Computed values

r2SCAN+rVV10 run on ScGaTe3 in Pnma finished: me* along b = 0.37 m_e, conduction-band effective mass along a = 0.77 m_e, me*[001] = 2.1 m_e
r2SCAN+rVV10 run on Li3Mg5GeBi3 in R3m, no. 160 finished: mean atomic volume = 24.5 Å³ per atom
r2SCAN+U run on K6PuO6 in R-3 finished: absolute difference between majority- and minority-spin VBM energies = 1.07 eV, opposite-spin conduction band edge above the CBM = 0.74 eV
r2SCAN meta-GGA run on HfCo4Ru in F-43m finished: Hf spin moment magnitude (with SOC) = 0.28 Bohr magnetons, Co spin moment magnitude (with SOC) = 1.88 Bohr magnetons, Ru spin moment magnitude (with SOC) = 1.33 Bohr magnetons, net spin magnetisation including spin-orbit coupling = 7.85 μB per formula unit
r2SCAN meta-GGA run on Y3CoGa3 in C2/m finished: mean Bader charge on yttrium atoms = 1.58 e, mean Bader charge on cobalt atoms = -0.77 e, mean Bader charge on gallium atoms = -1.32 e
HSE06 hybrid DFT run on CaCuScTe2Se in Cmcm, no. 63 finished: calculated smallest direct gap = 1.35 eV, calculated energy gap including spin-orbit interaction = 0.84 eV, calculated minimum direct band gap with spin-orbit coupling = 1.20 eV
r2SCAN+U run on Cs2Mg3NpF12 in R-3m, no. 166 finished: magnetic moment per atom = 0.17 μ_B/atom
r2SCAN meta-GGA run on BaMgPdSn2 in I-4m2 finished: interband imaginary permittivity ε″ at 3 eV = 7.2, interband imaginary permittivity ε″ at 5 eV = 6.5
r2SCAN+rVV10 run on Rb4Ce3HfSe8 in R-3m, no. 166 finished: Ce-5d N(EF) per eV per Ce atom = 0.49, Ce-4f N(EF) per eV per Ce atom = 1.02, Hf-5d N(EF) per eV per Hf atom = 2.12, Se-4p N(EF) per eV per Se atom = 0.051
r2SCAN meta-GGA run on Ni4PdPt in Pmmm, no. 47 finished: magnetic moment per atom = 0.66 μ_B/atom
r2SCAN+rVV10 run on RbTlInCl6 in P312, no. 149 finished: Rb-site Vzz = -1.07 ×10²¹ V/m², asymmetry parameter of the electric field gradient at Rb = 0.01, magnitude of e²qQ/h at the Rb site = 3.45 MHz, highest Rb NQR frequency = 1.72 MHz, Tl-site Vzz = 5.06 ×10²¹ V/m², asymmetry parameter of the electric field gradient at Tl = 0.00
r2SCAN meta-GGA run on Ca4YPt5 in P4/mmm, no. 123 finished: electronic density of states N(EF) with SO coupling = 0.25 per eV per atom, atomization energy per atom with SOC = 4.77 eV/atom
r2SCAN+rVV10 run on RbTc3Br10 in C2/m, no. 12 finished: magnetic moment per atom = 0.00 μ_B/atom
r2SCAN meta-GGA run on Pt9Cu2Zn in P4/mmm, no. 123 finished: reflectance at 450 nm = 67 %, reflectance at 550 nm = 70 %, reflectance at 633 nm = 74 %, reflectance at 650 nm = 74 %
r2SCAN meta-GGA run on Fe4Au in I4/m, no. 87 finished: 400–700 nm absorption cross section per volume of a sphere in water in the small-particle limit = 18 μm²/μm³, 700–1350 nm absorption cross section per volume of a sphere in water in the small-particle limit = 5.0 μm²/μm³
r2SCAN meta-GGA run on Y3Pt4Zn2 in C2/m, no. 12 finished: elastic constant C46 = 4.6 GPa
HSE06 hybrid DFT run on AuSb2As in R-3m, no. 166 finished: calculated VBM–CBM gap = 0.00 eV
r2SCAN meta-GGA run on Zr3PtS in Cmcm, no. 63 finished: heat of formation = -1.24 eV/atom
r2SCAN+U run on BaMnF4 in I41/amd finished: avg. Bader vol. (Ba) = 24.3 Å3, avg. Bader vol. (Mn) = 15.0 Å3, avg. Bader vol. (F) = 18.9 Å3
r2SCAN meta-GGA run on sodium trihydrogen selenite in P21/c, no. 14 finished: elastic constant C11 = 29.1 GPa, elastic constant C12 = 21.0 GPa, elastic constant C13 = 18.5 GPa, elastic constant C22 = 31.2 GPa, elastic constant C23 = 7.7 GPa, elastic constant C33 = 38.2 GPa
r2SCAN meta-GGA run on AgGa6Al5 in C2/m finished: Ag-site Vzz = -2.44 ×10²¹ V/m², asymmetry parameter of the electric field gradient at Ag = 0.27
r2SCAN meta-GGA run on LaFeGa4 in Pmma, no. 51 finished: La-5d N(EF) per eV per La atom = 0.31, La-4f N(EF) per eV per La atom = 0.096, Fe-3d N(EF) per eV per Fe atom = 1.07, Ga-4s N(EF) per eV per Ga atom = 0.024, Ga-4p N(EF) per eV per Ga atom = 0.16
r2SCAN meta-GGA run on Sc3Cu2Au in P4/mmm finished: 400–700 nm absorption cross section per volume of a sphere in water in the small-particle limit = 27 μm²/μm³, 700–1350 nm absorption cross section per volume of a sphere in water in the small-particle limit = 8.4 μm²/μm³
r2SCAN meta-GGA run on BaRuIrP2 in I-4m2, no. 119 finished: electron occupation of the 3p subshell per phosphorus atom = 3.7, occupied P 3p band centre relative to EF = -4.87 eV
r2SCAN meta-GGA run on Ba2Rh5Ge4 in Fmmm, no. 69 finished: mean Bader charge on barium atoms = 1.29 e, mean Bader charge on rhodium atoms = -0.61 e, mean Bader charge on germanium atoms = 0.11 e
r2SCAN+rVV10 run on AgCrO4 in P21/c, no. 14 finished: heat of formation = -1.23 eV/atom
r2SCAN+rVV10 run on Rb4TeI7 in C2/m, no. 12 finished: magnetic moment per atom = 0.00 μ_B/atom
r2SCAN+U run on K2VF6 in C2/m, no. 12 finished: absolute difference between majority- and minority-spin VBM energies = 2.74 eV, opposite-spin conduction band edge above the CBM = 0.71 eV
r2SCAN+U+rVV10 run on In2CrCl4 in I4/mmm, no. 139 finished: Cr magnetic moment = 3.49 Bohr magnetons
r2SCAN meta-GGA run on Sc5CoIr4 in P4/mmm, no. 123 finished: heat of formation = -0.97 eV/atom
r2SCAN+rVV10 run on Rb2TeCl4F2 in C2/m, no. 12 finished: effective mass of electrons = 1.10 m_e
r2SCAN meta-GGA run on NiIr6Ga5 in Immm, no. 71 finished: minimum Ir–Ga interatomic distance = 2.57 Å, minimum Ni–Ir interatomic distance = 2.61 Å